Computed values

cubic Rh (111) deposited on trigonal SrMg$_{2}$N$_{2}$ (0001) / r2SCAN+rVV10 (remark: this method failed a lab check: work of separation) / interfacial work of separation 1.71 J m⁻²
hexagonal MoTe$_{2}$ (0001) deposited on TiO$_{2}$ (100) (P4$_{2}$/mnm) / r2SCAN+rVV10 / interfacial work of separation 0.290 J m⁻² / shortest interatomic distance across the interface 3.30 Å / interface dipole -0.537 eV
InAlAs$_{2}$ (001) contacted by TaC / r2SCAN with HSE06 band edges (remark: this method failed a lab check: a barrier's change between two contacts on one III–V crystal; this method failed a lab check: a barrier's change between two nitrides or other such compounds on Si or Ge) / Schottky barrier Φ$_{n}$ 0.612 eV / Schottky barrier Φ$_{p}$ 0.748 eV
SiGe (110) contacted by Al / r²SCAN / interfacial energy σ 0.972 J m⁻²
cubic RbCl (100) deposited on rhombohedral GeTe (11$\bar{2}$0) / r2SCAN+rVV10 / interfacial work of separation 0.202 J m⁻² / shortest interatomic distance across the interface 3.01 Å / interface dipole -0.684 eV
cubic ThSe (100) deposited on tetragonal Pa (112) / r2SCAN+rVV10 / interfacial work of separation 1.73 J m⁻² / shortest interatomic distance across the interface 2.80 Å / interfacial contact potential -0.745 eV
MoSe$_{2}$/Sb$_{2}$Te$_{3}$ bilayer / r2SCAN+rVV10 / binding energy per unit area 15.8 meV/Å² / van der Waals gap 3.60 Å / interface dipole 0.0152 eV
cubic GaAs (100) covered by orthorhombic SrSnO$_{3}$ (010), lattice match 2 / r2SCAN+rVV10 with HSE06 band edges / VBO (film − the substrate) -2.55 eV / CBO (film − the substrate) -0.281 eV
P-4m2 AlInAs2(100) [zincblende (110)] on Ibam Ba2ZnAs2(010), fit 3 / r2SCAN+rVV10 / interfacial work of separation 0.601 J m⁻² / shortest interatomic distance across the interface 2.89 Å / interface dipole 2.14 eV
Co (0001)/AlF$_{3}$ (10$\bar{1}$0) / r2SCAN+rVV10 / interlayer distance at the interface 2.40 Å
cubic NiAl (110) deposited on rhombohedral MgPdF$_{6}$ (21$\bar{3}$$\bar{2}$) / r2SCAN+rVV10 (remark: this method failed a lab check: work of separation) / interfacial work of separation 4.29 J m⁻²
cubic ZnS (110) deposited on orthorhombic GdGaO$_{3}$ (100) / r2SCAN+rVV10 / interfacial work of separation 1.30 J m⁻² / shortest interatomic distance across the interface 2.02 Å / interface dipole 1.19 eV
monoclinic MgMoO$_{4}$ (110) covered by tetragonal ZnGeAs$_{2}$ (110) / r2SCAN+rVV10 with HSE06 band edges / VBO (film − the substrate) 3.21 eV / CBO (film − the substrate) -0.880 eV
a-SiO$_{2}$/a-HfO$_{2}$ interface with Be–Mg oxide interlayer (cation ratio 50:50) / r²SCAN (remark: a learned potential made the glass) / change in threshold voltage -0.134 V / increase in total thickness (Δd) 1.30 Å / formation energy per cation from the crystalline oxide 0.289 eV
rhombohedral MgCN$_{2}$ (11$\bar{2}$0) covered by orthorhombic PbZrO$_{3}$ (011) / r2SCAN+rVV10 with HSE06 band edges / VBO (film − the substrate) 0.161 eV / CBO (film − the substrate) -1.33 eV
cubic Pt (100) deposited on orthorhombic CrB$_{4}$ (100), lattice match 3 / r2SCAN+rVV10 / interfacial work of separation 5.03 J m⁻² / shortest interatomic distance across the interface 2.02 Å / interfacial contact potential 1.04 eV
tetragonal Sn (101) deposited on hexagonal Ti$_{3}$Al (10$\bar{1}$0), lattice match 4 / r2SCAN+rVV10 / interfacial work of separation 2.78 J m⁻² / shortest interatomic distance across the interface 2.73 Å / interfacial contact potential 0.502 eV
TiAl (101)/Sc$_{2}$O$_{3}$ (110) / r2SCAN+rVV10 / interlayer distance at the interface 1.27 Å
Ag impurity in Cu at T = 700 K / r²SCAN / intergranular segregation free energy -0.359 eV / segregation energy at the most favorable site -0.613 eV / volume change per dissolved impurity atom 6.21 Å3
P63/mmc MoTe2(0001) on Pbam PbZrO3(011) / r2SCAN+rVV10 with HSE06 band edges / VBO (film − the substrate) 1.64 eV / CBO (film − the substrate) -0.686 eV
cubic BN (110) covered by tetragonal WO$_{3}$ (001) / r2SCAN+rVV10 with HSE06 band edges / VBO (film − the substrate) -1.93 eV / CBO (film − the substrate) -6.05 eV
cubic Li (100) deposited on cubic Fe$_{4}$N (100) / r2SCAN+rVV10 / interfacial work of separation 2.14 J m⁻² / shortest interatomic distance across the interface 2.63 Å / interfacial contact potential -1.09 eV
Pnma LaInO3(110) on I41/amd BaCu2O2(100) / r2SCAN+rVV10 with HSE06 band edges / VBO (film − the substrate) -2.35 eV / CBO (film − the substrate) -0.580 eV
hexagonal ZnS (10$\bar{1}$0) [4H polytype] covered by cubic AlAs (110) / r2SCAN+rVV10 with HSE06 band edges / VBO (film − the substrate) 0.612 eV / CBO (film − the substrate) -0.850 eV